Simulation summary

1. Ni₄TiZrHfP₄ (Pm, No. 6): SevenNet-0 (machine-learned potential) volume 14.4 A^3/atom
2. Cu₂Au₃ (Immm, No. 71), (001) slab, 7.5 Å slab: r2SCAN γ_surf 1.11 J/m² [experimental value: Cu0.4Au0.6 (alloy): mean surface energy = 0.91 J/m² (1123 K)]